hydroxylated (-111) surface of monoclinic HfO2 with 2.3 terminal and 2.3 bridging OH groups per nm², F atom (in F3S; bonded to S; F-S 1.59 Å; one of 2 alike) of reacted SF4 (split into F3S (on O) and F (on Hf)), adsorbate coverage of 0.76 per nm²
functional: HSE06 ΔSCF on r²SCAN+rVV10 geometries
remark: its lab check passed, but had no case like this; other products may be lower
binding energy Eb of the fluorine 1s level with respect to the vacuum level of the surface without adsorbates (calibrated to one measured line): 692.42 eV